Compound	Functional	Remark	Reaction energy (each species adsorbed separately) [eV]
elementary step cyclo[CH$_2$CH$_2$CHCHCH$_2$CHCHCH]* + O* -> cyclo[CH$_2$CHCHCH$_2$CHCHCHCH]* + OH* on the Rh(100) surface	r2SCAN+rVV10//rev-vdW-DF2	not checked against measurements	-0.70